DFT results

Calculations on gallium arsenate (Cmmm) with r2SCAN meta-GGA yield a shear modulus of 126 GPa and a Young's modulus of 317 GPa. With r2SCAN+rVV10, we obtain for BaHf$_4$Se$_8$ (R$\bar{3}$m) a shear modulus of 25 GPa and a Young's modulus of 61 GPa. With r2SCAN meta-GGA, we obtain for CdZn7O8 (Cm) a shear modulus of 36 GPa and a Young's modulus of 101 GPa. With r2SCAN meta-GGA, we obtain for Mn$_2$TiSe$_4$ (Cm) a shear modulus of 28 GPa and a Young's modulus of 71 GPa. With r2SCAN meta-GGA, we obtain for BiSc$_5$Te$_4$ (Immm) a shear modulus of 34 GPa and a Young's modulus of 87 GPa. Calculations on platinum dibismuthide (Pbca) with r2SCAN meta-GGA yield a shear modulus of 36 GPa and a Young's modulus of 96 GPa. Calculations on YInTe$_2$ (R$\bar{3}$m) with r2SCAN meta-GGA yield a shear modulus of 21 GPa and a Young's modulus of 51 GPa. Calculations on In$_2$(CN$_2$)$_3$ (R$\bar{3}$c) with r2SCAN meta-GGA yield a shear modulus of 31 GPa and a Young's modulus of 82 GPa.